Relaxed structures from a DFT study of these cases:
- methoxo(methyl)bis(methylcyclopentadienyl)hafnium adsorbed on a full inhibitor layer of ethanol (bound by EtOH + OH* → C2H5O* + H2O; 5.9 per nm²) on amorphous HfO2 with 6.7 OH per nm²
- the reaction O-H* + Hf(MeCp)2Me(OMe) → O-Hf(MeCp)2Me* + MeOH (Hf(MeCp)2Me(OMe) = methoxo(methyl)bis(methylcyclopentadienyl)hafnium) at a full inhibitor layer of ethanol (bound by EtOH + OH* → C2H5O* + H2O; 5.9 per nm²) on amorphous HfO2 with 6.7 OH per nm²
- the reaction O-H* + Hf(MeCp)2Me(OMe) → O-Hf(MeCp)2(OMe)* + CH4 (Hf(MeCp)2Me(OMe) = methoxo(methyl)bis(methylcyclopentadienyl)hafnium) at a full inhibitor layer of ethanol (bound by EtOH + OH* → C2H5O* + H2O; 5.9 per nm²) on amorphous HfO2 with 6.7 OH per nm²
- the reaction [C2H5O]* + Hf(MeCp)2Me(OMe) → Me* + [C2H5O]Hf(MeCp)2(OMe) (Hf(MeCp)2Me(OMe) = methoxo(methyl)bis(methylcyclopentadienyl)hafnium) at a full inhibitor layer of ethanol (bound by EtOH + OH* → C2H5O* + H2O; 5.9 per nm²) on amorphous HfO2 with 6.7 OH per nm²
- methoxo(methyl)bis(methylcyclopentadienyl)hafnium adsorbed on a full inhibitor layer of ethanol (bound by EtOH + OH* → C2H5O* + H2O; 5.9 per nm²), less one molecule per cell, on amorphous HfO2 with 6.7 OH per nm²
- the reaction O-H* + Hf(MeCp)2Me(OMe) → O-Hf(MeCp)2(OMe)* + CH4 (Hf(MeCp)2Me(OMe) = methoxo(methyl)bis(methylcyclopentadienyl)hafnium) at a full inhibitor layer of ethanol (bound by EtOH + OH* → C2H5O* + H2O; 5.9 per nm²), less one molecule per cell, on amorphous HfO2 with 6.7 OH per nm²
- the reaction [C2H5O]* + Hf(MeCp)2Me(OMe) → Me* + [C2H5O]Hf(MeCp)2(OMe) (Hf(MeCp)2Me(OMe) = methoxo(methyl)bis(methylcyclopentadienyl)hafnium) at a full inhibitor layer of ethanol (bound by EtOH + OH* → C2H5O* + H2O; 5.9 per nm²), less one molecule per cell, on amorphous HfO2 with 6.7 OH per nm²
- the reaction O-H* + Hf(MeCp)2Me(OMe) → O-Hf(MeCp)2Me* + MeOH (Hf(MeCp)2Me(OMe) = methoxo(methyl)bis(methylcyclopentadienyl)hafnium) at a full inhibitor layer of ethanol (bound by EtOH + OH* → C2H5O* + H2O; 5.9 per nm²), less one molecule per cell, on amorphous HfO2 with 6.7 OH per nm²

They can include metastable forms and reference structures, such as a clean host or a free molecule. Learned potentials proposed many of the starting structures, and made any amorphous part.

A slab (C13H40Hf28O62), relaxed in r2SCAN+rVV10 with the first 49 atoms held:
143
Lattice="11.0452 0 0 -0.3012 10.8186 0 0 0 32.5" pbc="T T F"
H 3.936 6.808 6
O 4.147 7.473 6.655
H 0.503 1.544 7.021
H 2.618 3.776 7.005
O 1.034 0.885 7.479
O 1.971 3.436 7.627
H 6.892 8.544 7.691
O 1.544 9.102 7.869
O 9.528 8.735 8.066
Hf 3.057 7.979 8.209
H 4.377 10.627 8.22
O 2.018 6.307 8.3
O 4.565 9.685 8.312
O 6.901 8.257 8.61
Hf -0.088 9.996 8.559
O 10.165 4.413 8.75
Hf 2.333 1.742 8.914
O 4.261 1.958 8.916
Hf 1.026 4.792 8.981
H 6.879 6.044 8.958
O 9.872 0.572 9.287
O 6.962 5.309 9.578
O 7.571 2.533 9.751
Hf 8.725 8.243 9.782
O 1.72 0.124 9.932
Hf 5.617 9.168 10.042
O 1.548 3.061 10.13
Hf 8.717 4.309 10.109
O 3.958 7.954 10.117
Hf 5.618 2.347 10.356
O 9.403 6.454 10.389
O 10.53 9.066 10.431
O 5.564 0.263 10.567
Hf 8.797 1.012 10.78
O 7.66 9.826 10.836
O 0.983 5.385 10.872
O 5.046 4.194 10.951
O 6.887 7.56 10.973
O 9.74 2.813 11.216
Hf 6.206 5.764 11.69
O 1.466 8.172 11.661
Hf 0.733 10.249 11.7
Hf -0.152 6.857 11.828
Hf 0.517 3.438 11.92
O 7.726 4.499 11.956
O 4.279 2.079 12.061
O 6.846 1.814 12.203
Hf 3.387 7.977 12.179
O 5.192 9.052 12.168
O 9.954 0.18 12.266
O 0.982 1.483 12.341
O 4.166 6.112 12.34
Hf 5.179 0.304 12.648
O 10.283 5.036 12.578
O 2.788 10.194 12.557
Hf 4.033 3.984 12.788
O 9.397 8.104 12.817
Hf 7.372 8.654 12.766
O 2.082 3.919 13.152
O 6.752 6.856 13.464
O 6.723 10.439 13.48
Hf 7.461 3.139 13.593
O 5.778 4.287 13.632
O 0.44 9.908 13.723
O 0.412 6.863 13.885
Hf 10.775 1.066 13.984
O -0.071 3.157 14.213
O 3.021 8.113 14.235
O 8.85 1.751 14.312
O 4.474 0.047 14.55
Hf 10.251 5.152 14.56
Hf 2.247 10.097 14.747
O 8.293 4.709 14.829
Hf 10.165 8.603 14.753
O 6.483 1.828 14.933
H 5.67 5.032 14.948
O 7.883 8.714 14.939
Hf 7.893 0.141 15.142
O 1.55 1.223 15.057
O 3.866 2.839 15.128
Hf 1.846 3.342 15.148
O 3.166 5.186 15.073
Hf 1.945 6.799 15.35
Hf 7.508 6.613 15.426
O 9.604 10.513 15.382
O 9.539 6.829 15.58
O 0.749 5.053 15.816
O 0.989 8.629 15.85
O 5.777 5.468 15.865
Hf 4.878 1.394 16.014
O 3.054 10.799 16.707
O 6.609 0.13 16.794
Hf 4.156 4.723 16.88
H 7.921 2.661 16.997
O 3.076 6.651 17.114
O 2.405 3.484 17.222
O 5.246 2.924 17.448
H 10.722 3.209 17.355
O 7.421 6.901 17.39
H 1.725 0.937 17.489
H 7.575 4.293 17.575
H 3.25 8.643 17.577
H 6.499 9.113 17.74
C 2.433 0.164 17.786
C 7.624 3.244 17.87
H 9.012 8.119 17.891
H 1.566 10.056 17.916
H 9.787 5.745 18.037
C 6.52 10.179 17.988
H 8.679 10.348 17.961
C 3.163 7.687 18.102
C 0.226 3.052 18.288
C 1.527 3.827 18.308
H 1.307 4.897 18.258
C 8.365 7.343 18.329
H 0.372 1.982 18.432
C 6.294 2.794 18.422
H 1.039 7.838 18.415
H 8.394 3.143 18.637
C 7.84 10.567 18.629
H 6.327 1.749 18.74
H 4.082 7.544 18.673
H 5.688 10.377 18.672
H 8.167 0.813 18.861
H 3.687 1.491 18.944
C 9.241 6.221 18.855
C 1.947 7.686 19.004
C 3.14 0.551 19.066
H 10.637 3.418 19.099
C 4.398 5.112 19.109
H 2.066 3.635 19.24
H 7.834 7.806 19.172
H 6.037 3.385 19.3
H 5.405 5.513 19.303
H 8.639 5.467 19.364
H 3.536 10.591 19.382
H 1.858 6.741 19.543
H 4.335 4.156 19.643
H 3.696 5.778 19.61
H 9.971 6.618 19.566
H 8.001 10.01 19.552
H 2.018 8.492 19.739
H 2.413 0.695 19.87

A molecule (C15H22HfO2), relaxed in r2SCAN+rVV10:
40
C15H22HfO2
C 0.879 2.59 -1.801
C 0.038 1.446 -2.339
O -0.6 0.754 -1.307
H 1.376 3.121 -2.616
H 1.635 2.214 -1.111
H 0.25 3.298 -1.258
H -0.724 1.834 -3.028
H 0.674 0.764 -2.925
Hf -0.28 -0.46 0.193
C 1.615 -2.147 0.412
C 1.831 -1.492 -0.829
C 2.994 -0.617 -1.165
C 0.753 -1.84 -1.672
C -0.131 -2.685 -0.96
C 0.419 -2.886 0.331
H 2.255 -2.067 1.28
H 3.198 0.089 -0.358
H 2.809 -0.045 -2.075
H 3.897 -1.212 -1.325
H 0.608 -1.485 -2.682
H -1.046 -3.114 -1.34
H -0.006 -3.49 1.118
C -1.759 0.404 2.083
C -2.486 0.651 0.901
C -2.86 1.983 0.346
C -2.805 -0.613 0.336
C -2.297 -1.624 1.181
C -1.629 -0.996 2.258
H -1.336 1.164 2.723
H -3.885 2.245 0.623
H -2.789 1.981 -0.742
H -2.201 2.765 0.724
H -3.344 -0.765 -0.588
H -2.393 -2.686 1.024
H -1.118 -1.493 3.07
C 1.71 0.888 2.337
O 1.006 0.628 1.173
H 2.496 0.139 2.509
H 1.053 0.887 3.218
H 2.192 1.871 2.28

A slab (C26H58Hf29O64), relaxed in r2SCAN+rVV10 with the first 49 atoms held:
177
Lattice="11.0452 0 0 -0.3012 10.8186 0 0 0 32.5" pbc="T T F"
H 3.936 6.808 6
O 4.147 7.473 6.655
H 0.503 1.544 7.021
H 2.618 3.776 7.005
O 1.034 0.885 7.479
O 1.971 3.436 7.627
H 6.892 8.544 7.691
O 1.544 9.102 7.869
O 9.528 8.735 8.066
Hf 3.057 7.979 8.209
H 4.377 10.627 8.22
O 2.018 6.307 8.3
O 4.565 9.685 8.312
O 6.901 8.257 8.61
Hf -0.088 9.996 8.559
O 10.165 4.413 8.75
Hf 2.333 1.742 8.914
O 4.261 1.958 8.916
Hf 1.026 4.792 8.981
H 6.879 6.044 8.958
O 9.872 0.572 9.287
O 6.962 5.309 9.578
O 7.571 2.533 9.751
Hf 8.725 8.243 9.782
O 1.72 0.124 9.932
Hf 5.617 9.168 10.042
O 1.548 3.061 10.13
Hf 8.717 4.309 10.109
O 3.958 7.954 10.117
Hf 5.618 2.347 10.356
O 9.403 6.454 10.389
O 10.53 9.066 10.431
O 5.564 0.263 10.567
Hf 8.797 1.012 10.78
O 7.66 9.826 10.836
O 0.983 5.385 10.872
O 5.046 4.194 10.951
O 6.887 7.56 10.973
O 9.74 2.813 11.216
Hf 6.206 5.764 11.69
O 1.466 8.172 11.661
Hf 0.733 10.249 11.7
Hf -0.152 6.857 11.828
Hf 0.517 3.438 11.92
O 7.726 4.499 11.956
O 4.279 2.079 12.061
O 6.846 1.814 12.203
Hf 3.387 7.977 12.179
O 5.192 9.052 12.168
O 9.973 0.18 12.256
O 1.002 1.494 12.356
O 4.174 6.121 12.351
O 2.789 10.191 12.548
Hf 5.152 0.295 12.634
O 10.282 5.041 12.587
Hf 4.037 3.96 12.817
O 9.406 8.105 12.802
Hf 7.376 8.684 12.752
O 2.069 4.003 13.157
O 6.752 6.882 13.46
O 6.707 10.462 13.483
Hf 7.474 3.148 13.589
O 5.799 4.308 13.62
O 0.451 9.914 13.73
O 0.401 6.872 13.901
Hf 10.783 1.072 13.991
O -0.061 3.162 14.211
O 3.017 8.121 14.245
O 8.855 1.745 14.288
O 4.462 0.06 14.538
Hf 10.245 5.151 14.568
Hf 10.158 8.606 14.741
O 8.295 4.709 14.829
Hf 2.246 10.095 14.762
O 3.857 2.794 14.886
H 5.69 5.01 14.947
O 7.91 8.743 14.875
O 6.539 1.882 15.029
Hf 7.884 0.149 15.144
O 1.534 1.239 15.103
Hf 1.874 3.351 15.127
O 3.224 5.219 15.138
Hf 1.933 6.797 15.347
Hf 7.479 6.656 15.384
O 9.607 10.515 15.366
O 9.513 6.839 15.605
O 0.761 5.044 15.806
O 5.806 5.466 15.854
O 0.992 8.629 15.864
Hf 4.847 1.451 15.962
O 3.057 10.81 16.704
O 6.155 10.812 16.691
H 7.827 3.321 17.035
Hf 4.195 4.886 16.97
H 5.943 9.946 17.057
O 2.508 3.531 17.2
O 2.918 6.627 17.215
O 7.129 7.35 17.222
O 5.165 2.96 17.42
H 8.494 8.892 17.408
H 8.706 1.191 17.479
H 2.971 8.599 17.743
H 1.963 1.078 17.77
C 2.544 0.154 17.864
H 1.525 10.145 17.904
H 9.598 10.76 17.9
C 7.457 3.637 18.012
H 7.252 4.707 17.963
C 7.931 8.17 18.025
H 0.79 2.894 18.137
H 1.007 4.643 18.083
C 1.534 3.696 18.239
H 9.581 6.797 18.197
C 2.927 7.627 18.237
C 9.377 0.828 18.273
H 10.117 1.623 18.433
C 6.218 2.859 18.402
H 6.471 1.8 18.533
H 0.797 7.682 18.511
O 4.872 5.425 18.707
H 7.296 8.777 18.687
H 8.236 3.464 18.76
H 3.837 7.504 18.824
C 8.917 7.364 18.854
C 3.408 0.187 19.107
H 4.113 1.023 19.06
C 1.698 7.53 19.11
H 3.681 10.082 19.203
O 8.638 0.557 19.417
H 5.82 3.233 19.35
H 8.393 6.657 19.501
H 5.801 7.05 19.531
H 9.527 8.023 19.479
C 2.17 3.656 19.611
H 1.638 6.551 19.591
H 2.927 4.436 19.702
H 2.646 2.695 19.809
C 5.56 6.007 19.775
H -0.162 9.968 19.775
H 6.521 5.488 19.906
H 1.728 8.293 19.893
H 2.801 0.306 20.008
H 5.791 10.269 20.06
H 0.459 1.741 20.368
H 1.411 3.834 20.378
C -0.264 10.41 20.755
H 5.241 1.905 21.036
H 3.815 6.447 20.982
H 7.404 8.334 21.005
C 0.2 0.96 21.067
C 4.776 5.936 21.073
C 6.191 10.21 21.062
Hf 8.788 0.397 21.35
H 7.466 2.872 21.263
H 9.196 3.179 21.254
H 4.588 4.897 21.356
C 7.064 9.203 21.549
C 8.411 2.583 21.733
H 5.341 6.414 21.877
C 10.396 9.738 21.934
C 5.351 1.505 22.045
H 10.186 8.683 22.023
C 6.293 0.348 22.079
H 4.358 1.188 22.38
C 10.995 1.144 22.45
H -0.087 3.284 22.641
H 5.684 2.312 22.698
H 8.361 2.895 22.782
C 7.386 9.528 22.889
C 10.335 10.701 22.978
C 0.154 2.399 23.229
C 6.756 10.748 23.204
H 1.201 2.48 23.538
H 8.029 8.958 23.541
H 10.085 10.505 24.011
H 7.123 0.46 24.143
H 10.586 2.415 24.13

A slab (C26H58Hf29O64), relaxed in r2SCAN+rVV10 with the first 49 atoms held:
177
Lattice="11.0452 0 0 -0.3012 10.8186 0 0 0 32.5" pbc="T T F"
H 3.936 6.808 6
O 4.147 7.473 6.655
H 0.503 1.544 7.021
H 2.618 3.776 7.005
O 1.034 0.885 7.479
O 1.971 3.436 7.627
H 6.892 8.544 7.691
O 1.544 9.102 7.869
O 9.528 8.735 8.066
Hf 3.057 7.979 8.209
H 4.377 10.627 8.22
O 2.018 6.307 8.3
O 4.565 9.685 8.312
O 6.901 8.257 8.61
Hf -0.088 9.996 8.559
O 10.165 4.413 8.75
Hf 2.333 1.742 8.914
O 4.261 1.958 8.916
Hf 1.026 4.792 8.981
H 6.879 6.044 8.958
O 9.872 0.572 9.287
O 6.962 5.309 9.578
O 7.571 2.533 9.751
Hf 8.725 8.243 9.782
O 1.72 0.124 9.932
Hf 5.617 9.168 10.042
O 1.548 3.061 10.13
Hf 8.717 4.309 10.109
O 3.958 7.954 10.117
Hf 5.618 2.347 10.356
O 9.403 6.454 10.389
O 10.53 9.066 10.431
O 5.564 0.263 10.567
Hf 8.797 1.012 10.78
O 7.66 9.826 10.836
O 0.983 5.385 10.872
O 5.046 4.194 10.951
O 6.887 7.56 10.973
O 9.74 2.813 11.216
Hf 6.206 5.764 11.69
O 1.466 8.172 11.661
Hf 0.733 10.249 11.7
Hf -0.152 6.857 11.828
Hf 0.517 3.438 11.92
O 7.726 4.499 11.956
O 4.279 2.079 12.061
O 6.846 1.814 12.203
Hf 3.387 7.977 12.179
O 5.192 9.052 12.168
O 9.972 0.18 12.258
O 1 1.494 12.355
O 4.173 6.121 12.351
Hf 5.154 0.296 12.634
O 10.28 5.039 12.585
O 2.788 10.193 12.551
Hf 4.037 3.961 12.816
O 9.406 8.106 12.802
Hf 7.377 8.681 12.752
O 2.069 4.003 13.157
O 6.752 6.88 13.461
O 6.71 10.461 13.478
Hf 7.472 3.149 13.589
O 5.797 4.309 13.621
O 0.448 9.914 13.73
O 0.404 6.87 13.897
Hf 10.783 1.073 13.992
O -0.059 3.162 14.212
O 3.018 8.119 14.243
O 8.856 1.75 14.288
O 4.472 0.046 14.543
Hf 10.245 5.149 14.565
Hf 10.157 8.608 14.742
O 8.295 4.707 14.833
Hf 2.247 10.093 14.76
O 3.858 2.787 14.886
O 7.908 8.742 14.876
O 6.535 1.88 15.027
H 5.687 5.014 14.951
Hf 7.885 0.152 15.136
O 1.537 1.236 15.097
Hf 1.874 3.35 15.129
O 3.226 5.215 15.138
Hf 1.934 6.795 15.344
Hf 7.483 6.652 15.387
O 9.603 10.519 15.373
O 9.515 6.838 15.595
O 0.761 5.047 15.803
O 5.806 5.465 15.859
O 0.991 8.626 15.86
Hf 4.842 1.445 15.96
O 3.048 10.808 16.704
O 6.184 10.811 16.702
Hf 4.192 4.881 16.973
H 5.971 9.926 17.025
H 7.817 3.209 17.073
O 2.501 3.535 17.193
O 2.93 6.635 17.209
O 7.177 7.328 17.239
O 5.146 2.944 17.431
H 8.611 8.809 17.452
H 1.9 1.079 17.693
H 3.004 8.613 17.722
C 2.486 0.166 17.831
H 10.448 0.026 17.876
H 9.783 1.658 17.863
H 7.255 4.636 17.948
H 1.476 10.149 17.858
C 7.438 3.564 18.033
H 0.986 4.631 18.071
H 9.649 6.645 18.121
C 8.039 8.079 18.053
H 0.8 2.876 18.156
C 1.526 3.694 18.239
C 2.951 7.644 18.221
C 9.822 0.725 18.432
C 6.181 2.82 18.426
H 8.808 0.313 18.477
H 0.823 7.73 18.495
H 6.408 1.756 18.557
O 4.892 5.427 18.699
H 8.206 3.401 18.794
C 9.013 7.197 18.816
H 3.861 7.518 18.808
H 7.45 8.673 18.767
C 3.288 0.234 19.111
H 4.006 1.058 19.072
C 1.72 7.564 19.095
H 3.541 10.126 19.274
H 5.835 10.259 19.262
H 5.783 3.197 19.374
H 8.474 6.482 19.44
H 5.838 7.039 19.527
H 9.65 7.807 19.464
C 2.171 3.683 19.605
H 1.645 6.585 19.575
H 2.936 4.457 19.671
C 10.358 0.96 19.804
H 2.635 2.722 19.825
C 5.566 6.004 19.776
H 6.512 5.466 19.939
H 1.763 8.328 19.875
H 2.628 0.399 19.966
H 9.839 3.078 20.224
H -0.122 9.797 20.332
C 6.069 10.353 20.328
H 1.418 3.879 20.369
O 7.411 10.694 20.493
C 11.015 0 20.619
C 10.294 2.155 20.551
H 5.711 0.307 20.746
H 5.822 9.398 20.814
H 3.793 6.482 20.927
C 4.744 5.96 21.053
H 7.681 2.963 21.306
H 4.532 4.928 21.341
H 7.373 7.985 21.363
C 0.379 0.634 21.823
C 10.956 1.96 21.792
Hf 8.914 0.486 21.899
H 5.291 6.434 21.87
H 8.939 7.444 21.957
C 7.744 2.387 22.235
C 7.97 7.836 22.265
H 6.718 2.144 22.537
H 0.929 0.174 22.628
H 0.035 2.701 22.567
H 7.477 7.065 22.864
H 8.151 3.055 23.002
C 8.132 9.093 23.055
H 6.069 9.924 23.202
H 10.313 9.112 23.432
C 7.116 10 23.456
C 9.352 9.586 23.569
C 8.01 0.209 24.226
C 9.096 10.779 24.294
H 7.495 1.049 24.664
H 10.13 0.568 24.802

A slab (C26H58Hf29O64), relaxed in r2SCAN+rVV10 with the first 49 atoms held:
177
Lattice="11.0452 0 0 -0.3012 10.8186 0 0 0 32.5" pbc="T T F"
H 3.936 6.808 6
O 4.147 7.473 6.655
H 0.503 1.544 7.021
H 2.618 3.776 7.005
O 1.034 0.885 7.479
O 1.971 3.436 7.627
H 6.892 8.544 7.691
O 1.544 9.102 7.869
O 9.528 8.735 8.066
Hf 3.057 7.979 8.209
H 4.377 10.627 8.22
O 2.018 6.307 8.3
O 4.565 9.685 8.312
O 6.901 8.257 8.61
Hf -0.088 9.996 8.559
O 10.165 4.413 8.75
Hf 2.333 1.742 8.914
O 4.261 1.958 8.916
Hf 1.026 4.792 8.981
H 6.879 6.044 8.958
O 9.872 0.572 9.287
O 6.962 5.309 9.578
O 7.571 2.533 9.751
Hf 8.725 8.243 9.782
O 1.72 0.124 9.932
Hf 5.617 9.168 10.042
O 1.548 3.061 10.13
Hf 8.717 4.309 10.109
O 3.958 7.954 10.117
Hf 5.618 2.347 10.356
O 9.403 6.454 10.389
O 10.53 9.066 10.431
O 5.564 0.263 10.567
Hf 8.797 1.012 10.78
O 7.66 9.826 10.836
O 0.983 5.385 10.872
O 5.046 4.194 10.951
O 6.887 7.56 10.973
O 9.74 2.813 11.216
Hf 6.206 5.764 11.69
O 1.466 8.172 11.661
Hf 0.733 10.249 11.7
Hf -0.152 6.857 11.828
Hf 0.517 3.438 11.92
O 7.726 4.499 11.956
O 4.279 2.079 12.061
O 6.846 1.814 12.203
Hf 3.387 7.977 12.179
O 5.192 9.052 12.168
O 9.972 0.18 12.258
O 4.173 6.12 12.349
O 1 1.493 12.355
Hf 5.154 0.296 12.635
O 10.282 5.04 12.587
O 2.788 10.192 12.551
Hf 4.037 3.961 12.816
O 9.405 8.105 12.803
Hf 7.376 8.682 12.753
O 2.07 4 13.156
O 6.751 6.881 13.461
O 6.708 10.461 13.482
Hf 7.474 3.148 13.588
O 5.799 4.308 13.617
O 0.449 9.913 13.731
O 0.4 6.872 13.902
Hf 10.783 1.072 13.993
O -0.061 3.162 14.211
O 3.017 8.12 14.244
O 8.855 1.746 14.29
O 4.467 0.051 14.542
Hf 10.244 5.151 14.568
Hf 10.157 8.605 14.743
O 8.295 4.707 14.829
Hf 2.246 10.094 14.762
O 3.859 2.795 14.893
H 5.692 5 14.948
O 7.908 8.742 14.876
O 6.532 1.88 15.017
Hf 7.885 0.151 15.142
O 1.537 1.238 15.101
Hf 1.873 3.351 15.127
O 3.224 5.217 15.135
Hf 1.934 6.796 15.347
Hf 7.477 6.653 15.384
O 9.605 10.516 15.37
O 9.51 6.838 15.605
O 0.762 5.045 15.804
O 5.809 5.453 15.856
O 0.992 8.627 15.863
Hf 4.846 1.448 15.961
O 6.48 0.019 16.708
O 3.055 10.81 16.706
H 7.827 3.248 17.043
Hf 4.195 4.876 16.968
H 5.983 9.98 17.102
O 2.503 3.531 17.199
O 2.924 6.623 17.212
O 7.115 7.337 17.221
O 5.164 2.945 17.428
H 8.404 8.94 17.408
H 8.95 1.195 17.627
H 2.976 8.594 17.744
H 1.949 1.079 17.758
C 2.527 0.154 17.857
H 1.506 10.146 17.886
C 7.466 3.585 18.017
H 7.284 4.659 17.952
C 7.879 8.19 18.024
H 9.662 10.603 17.987
H 0.744 2.941 18.095
H 1.028 4.678 18.082
C 1.517 3.71 18.226
H 9.595 6.902 18.188
C 2.935 7.62 18.236
C 9.54 0.7 18.412
C 6.21 2.84 18.416
H 0.806 7.673 18.522
H 6.442 1.778 18.563
H 10.371 1.375 18.658
O 4.869 5.408 18.708
H 7.217 8.763 18.691
H 8.242 3.405 18.766
C 8.906 7.432 18.849
H 3.848 7.499 18.819
C 3.375 0.183 19.112
H 4.078 1.021 19.079
C 1.711 7.519 19.115
H 3.648 10.079 19.214
H 5.816 3.237 19.356
O 8.735 0.433 19.515
H 8.418 6.695 19.491
H 5.788 7.035 19.538
H 9.48 8.12 19.477
C 2.127 3.621 19.607
H 1.655 6.539 19.593
H 2.92 4.362 19.721
H 2.554 2.636 19.798
C 5.558 5.988 19.776
H 6.524 5.477 19.898
H 1.746 8.279 19.901
H 2.755 0.297 20.005
H -0.045 10.009 20.032
H 5.79 10.273 20.038
H 1.364 3.827 20.362
H 0.475 1.76 20.76
H 5.231 1.892 21.045
H 3.815 6.409 20.989
H 7.338 8.29 20.991
C -0.235 10.407 21.018
C 4.778 5.901 21.075
C 6.154 10.183 21.051
H 7.449 2.8 21.221
H 4.595 4.859 21.347
C 0.174 0.944 21.399
H 9.174 3.115 21.361
Hf 8.753 0.326 21.456
C 6.988 9.148 21.545
C 8.352 2.519 21.774
H 5.342 6.373 21.883
C 5.308 1.469 22.047
C 6.234 0.301 22.084
C 10.335 9.679 22.129
H 10.141 8.617 22.155
H 4.302 1.159 22.349
H 5.632 2.259 22.726
C 10.846 1.064 22.762
H 8.208 2.841 22.811
C 7.267 9.435 22.902
H 10.779 3.195 23.019
C 10.171 10.594 23.205
C 6.647 10.658 23.225
C 10.95 2.291 23.603
H 7.875 8.836 23.561
H 0.904 2.362 24.041
H 6.99 0.347 24.179
H 9.841 10.349 24.203
H 10.23 2.278 24.423

A slab (C26H58Hf29O64), relaxed in r2SCAN+rVV10 with the first 49 atoms held:
177
Lattice="11.0452 0 0 -0.3012 10.8186 0 0 0 32.5" pbc="T T F"
H 3.936 6.808 6
O 4.147 7.473 6.655
H 0.503 1.544 7.021
H 2.618 3.776 7.005
O 1.034 0.885 7.479
O 1.971 3.436 7.627
H 6.892 8.544 7.691
O 1.544 9.102 7.869
O 9.528 8.735 8.066
Hf 3.057 7.979 8.209
H 4.377 10.627 8.22
O 2.018 6.307 8.3
O 4.565 9.685 8.312
O 6.901 8.257 8.61
Hf -0.088 9.996 8.559
O 10.165 4.413 8.75
Hf 2.333 1.742 8.914
O 4.261 1.958 8.916
Hf 1.026 4.792 8.981
H 6.879 6.044 8.958
O 9.872 0.572 9.287
O 6.962 5.309 9.578
O 7.571 2.533 9.751
Hf 8.725 8.243 9.782
O 1.72 0.124 9.932
Hf 5.617 9.168 10.042
O 1.548 3.061 10.13
Hf 8.717 4.309 10.109
O 3.958 7.954 10.117
Hf 5.618 2.347 10.356
O 9.403 6.454 10.389
O 10.53 9.066 10.431
O 5.564 0.263 10.567
Hf 8.797 1.012 10.78
O 7.66 9.826 10.836
O 0.983 5.385 10.872
O 5.046 4.194 10.951
O 6.887 7.56 10.973
O 9.74 2.813 11.216
Hf 6.206 5.764 11.69
O 1.466 8.172 11.661
Hf 0.733 10.249 11.7
Hf -0.152 6.857 11.828
Hf 0.517 3.438 11.92
O 7.726 4.499 11.956
O 4.279 2.079 12.061
O 6.846 1.814 12.203
Hf 3.387 7.977 12.179
O 5.192 9.052 12.168
O 9.98 0.184 12.25
O 1.01 1.5 12.345
O 4.174 6.126 12.348
O 10.266 5.046 12.571
O 2.802 10.19 12.571
Hf 5.189 0.286 12.651
Hf 4.016 3.964 12.781
O 9.4 8.116 12.791
Hf 7.358 8.705 12.772
O 2.045 4.075 13.151
O 6.747 6.893 13.459
Hf 7.424 3.132 13.618
O 5.765 4.299 13.634
O 6.668 10.435 13.577
O 0.461 9.918 13.716
O 0.393 6.87 13.889
Hf 10.778 1.08 13.97
O -0.074 3.169 14.179
O 8.835 1.749 14.305
O 3.006 8.115 14.253
Hf 10.211 5.145 14.547
O 4.482 0.062 14.571
O 3.789 2.831 14.719
Hf 10.151 8.6 14.712
Hf 2.256 10.085 14.741
O 8.26 4.704 14.833
O 7.941 8.73 14.905
H 5.551 5.16 14.988
O 1.554 1.27 15.064
O 6.482 1.814 15.143
Hf 1.826 3.403 15.11
O 3.183 5.254 15.197
Hf 7.965 0.142 15.276
O 9.668 10.519 15.338
Hf 7.489 6.652 15.387
Hf 1.878 6.818 15.353
O 9.524 6.823 15.572
O 0.706 5.046 15.809
Hf 4.665 1.594 15.875
O 5.705 5.617 15.87
O 0.971 8.643 15.851
O 3.348 0.024 16.7
H 10.849 2.026 16.696
H 9.097 2.083 16.794
H 7.639 3.627 16.948
Hf 4.112 5.034 17.052
O 7.656 0.123 17.249
O 2.521 3.549 17.169
O 5.045 3.105 17.299
O 2.724 6.655 17.292
O 7.329 7.157 17.299
H 1.625 0.917 17.369
C 10.009 2.215 17.371
H 10.142 10.159 17.542
H 9.112 8.157 17.604
C 2.339 0.167 17.712
H 10.043 3.257 17.68
H 1.484 10.046 17.769
H 6.143 10.373 17.845
C 7.269 3.829 17.952
H 7 4.881 18.009
H 0.807 4.194 18.097
H 0.231 7.433 18.127
H 4.239 9.031 18.059
H 6.392 1.893 18.245
C 8.294 7.676 18.162
H 2.437 8.451 18.233
C 6.09 2.948 18.259
C 1.637 3.511 18.304
H 1.235 2.504 18.383
C 10.099 1.289 18.535
H 9.388 5.854 18.487
C 2.35 7.39 18.46
H 5.696 8.145 18.544
C 10.038 10.709 18.462
H 8.076 3.65 18.664
O 4.778 5.524 18.81
H 7.834 8.457 18.79
C 5.035 8.974 18.797
O 5.731 10.219 18.771
C 0.939 7.099 18.887
H 3.537 1.429 18.961
C 2.906 0.543 19.055
H 0.774 6.041 19.077
C 8.861 6.608 19.078
H 5.669 3.15 19.245
H 3.066 7.144 19.244
Hf 8.073 0.087 19.404
H 3.204 10.563 19.488
C 2.287 3.88 19.616
H 8.067 6.12 19.637
H 2.093 0.777 19.748
H 2.568 4.929 19.661
H 3.178 3.285 19.818
H 9.562 7.036 19.793
H 0.736 7.643 19.813
H 4.612 8.838 19.792
C 10.137 10.207 19.776
C 10.045 1.63 19.908
H 6.015 6.717 19.913
C 5.469 5.774 20.008
H 10.297 9.178 20.05
H 6.222 4.988 20.155
H 7.373 2.579 20.264
H 9.856 2.62 20.299
H 5.058 1.133 20.372
H 1.569 3.689 20.419
C 10.246 0.459 20.672
C 7.194 1.694 20.876
H 6.563 8.797 20.889
C 7.535 9.296 20.936
C 5.822 1.248 21.123
H 8.296 8.531 21.091
C 4.589 5.824 21.244
H 3.811 6.586 21.162
H 4.117 4.862 21.443
H 10.206 0.382 21.746
H 7.527 9.923 21.84
H 5.212 6.076 22.105
C 7.805 1.719 22.204
H 3.642 0.258 22.387
C 5.68 0.916 22.444
H 8.799 2.084 22.423
C 4.479 0.305 23.086
C 6.914 1.229 23.115
H 4.383 10.105 23.432
H 4.158 0.876 23.961
H 7.098 1.088 24.173
